When the reaction IrFCl(g) + e⁻ → IrF(g) + Cl⁻(g) is calculated with r²SCAN-D4//ωB97X-D3(BJ) (remark: not checked against measurements; includes a large, rough spin-orbit shift), the thermochemical threshold at 0 K is 0.70 eV.